Computed values

| crystal | system | method | remark | standard deviation of the site-resolved initial-state Al 2p XPS shifts [eV] |
|---|---|---|---|---|
| Al$_2$O$_3$-covered, gallium-terminated GaAs(001) | mean line of the regular Al atoms inside the amorphous Al2O3 in a stack | PBEsol on HSE06 geometries | one small model of the interface; the frozen core made Al's shifts 12% off in test molecules | 0.35 |